First-principles data

Cd4Mg3S4Se3 (P1, no. 1), P_S defect (next to 1 Cd and 3 Mg), 1/8 substitution
functional: WC
remark: doubtful: it includes the strain energy of another functional's geometry
energy of substitution: 3.22 eV

Y4Ag3Zn (P4/mmm), Au substituting for Zn, 1 in 4
functional: SevenNet-l3i5 (machine-learned potential)
energy of substitution: -1.04 eV

SnAu9Ca2 (C2/m, no. 12), Cd_Au defect (6-fold site), 1/27 substitution
functional: r2SCAN
remark: doubtful: two programs disagree under PBEsol
energy of substitution: -0.12 eV

PtRu3 (P63/mmc, no. 194), Pd_Ru defect, 1/18 substitution
functional: PBEsol
energy of substitution: 0.36 eV